| Crystal | Space group | Theory | Result |
|---|---|---|---|
| SnVS3Se | P3m1 | r2SCAN+rVV10 | density 4.504 g/cm³; mean distance to the nearest neighbour 2.501 Å; lattice constant a 3.539 Å; lattice constant c 11.72 Å; mean distance from the V site to its 6 nearest neighbours 2.427 Å |
| rhombohedral LiCdSeCl | R3m | GGA-PBEsol | lowest optical phonon at the zone centre (negative if imaginary) 52.84 cm⁻¹; mean lattice thermal conductivity at 300 K 3.434 W/(m K); lattice thermal conductivity across the c axis at 300 K 3.907 W/(m K); lattice thermal conductivity along the c axis at 300 K 2.490 W/(m K); mean lattice thermal conductivity at 300 K with a single isotope of each element 3.483 W/(m K); mean electronic relative permittivity 4.673 |
| cubic Ba6SnGeO2 | Fm-3m | GGA-PBEsol | volume 30.6 Å³/atom |
| SrPbHf2O6 | Imm2 | r²SCAN | mean electron mass 0.47 m_e |